Simulation summary

compound, symmetry, theory, volume [Å³/atom]
NiZnY2Se5, "P-3m1, trigonal", r2SCAN+rVV10, 24.1